Simulation summary

crystal & symmetry & method & theoretical direct band gap [eV] & experimental value \\
\hline
kesterite Ag2GeS4Zn & I-4, tetragonal & HSE06 & 2.16 & Ag2GeS4Zn (tetragonal, I-42m): band gap 2.5 eV \\